crystal, case, method, remark, result
"freestanding ZrO₂ membrane with (101) faces and 8 cation layers, derived from the polar oIII polymorph (Pca2_1)", "polar axis [001], coverage of 4 H₂O per 37 Å² on each face, with 1 H⁺ per 37 Å² shifted from the positive face to the negative face", r²SCAN+rVV10, not checked against measurements; the bare film is only metastable, H₂O adsorption energy per cell relative to the bare film (negative = favorable) -12.330 eV
"slab model of the tetragonal Hf₀.₅Zr₀.₅O₂ (100) surface (P42/nmc, free-standing, 8 cation layers)", "indexed with a = 3.6 Å, b = 3.6 Å, c = 5.2 Å, Hf and Zr on alternating planes, each surface with 1 × (2 F in place of one O) per 37 Å²", HSE06 on r²SCAN+rVV10 geometries, not checked against measurements; the bare film is only metastable; it may have no barrier to the lower form; only metastable, "oxygen-to-fluorine substitution energy of the bare film per O replaced by 2 F (reactant HF, byproduct H₂O, negative if favorable) -3.097 eV; ionization potential change ΔI compared with the bare slab (bulk valence band top to vacuum level, both faces averaged) 1.22 eV"
"freestanding HfO₂ membrane with (101) faces and 6 cation layers, derived from the polar oIII polymorph (Pca2_1)", "Ps along c, 1×2 surface mesh, O²⁻ added to and removed from the positive and negative faces respectively, 1 each per 73 Å² cell", r²SCAN+rVV10, not checked against measurements; the bare film is only metastable, "formation energy per surface charge pair, referenced to the bare film (negative values are favorable) -1.864 eV; ionization potential change ΔI compared with the bare slab (bulk valence band top to vacuum level, both faces averaged) 0.15 eV"